{"compound": "(100) AlRuZr surface", "space_group": "#63", "system": "4.1 Å thick", "method": "r²SCAN+SOC", "work function [eV]": 4.4}
{"compound": "MnSr3N3", "space_group": "#176", "system": "P atom occupying a N lattice site (P_N), substituted fraction x = 1/12", "method": "PBEsol", "N(E) within ~0.4 eV of EF [states/eV per atom]": 0.479, "spin polarisation near the Fermi level [%]": 46.24, "net magnetic moment of the simulation cell (spin only) [μB]": 4.6, "largest local magnetic moment (spin contribution) [μB]": 0.975}